{"compound": "one Zr atom on substrate-free monolayer 1H-MoSe2 with an isolated O_Se point defect in the top Se sublayer", "system": "at its deepest site", "method": "r2SCAN+rVV10", "remark": "a lower state that displaces an atom of the sheet isn't counted", "shortest Zr-Mo distance [Å]": 2.62}